Calculated properties

Formula  Space group  Method  Result
stannite-type CZGS  -  r2SCAN meta-GGA  E_form -0.56 eV atom⁻¹
TlAlSiTe4  P2  HSEsol  E_form -0.27 eV atom⁻¹
Ca2Lu2O5  Cmcm  r2SCAN meta-GGA  volumetric mass density 6.95 g/cc; energy above the convex hull of competing phases 37 meV per atom; E_coh per atom 6.54 eV atom⁻¹
LuHgAsTe  P3m1  r2SCAN+rVV10  E_form -0.81 eV atom⁻¹
CsK2Sb  Fm-3m  r2SCAN+rVV10  volumetric mass density 3.54 g/cc; energy above the convex hull of competing phases -37 meV per atom; E_coh per atom 1.95 eV atom⁻¹
Ac2AgIn  Fm-3m  r2SCAN meta-GGA  bulk modulus 45 GPa
Co6Ga2S2Se7  Cm  r2SCAN meta-GGA  highest magnetic moment on any atom 2.26 μB; magnetization 0.00 T
hexagonal GaInO3  P6_3/mmc  HSE06 hybrid DFT  E_form -1.79 eV atom⁻¹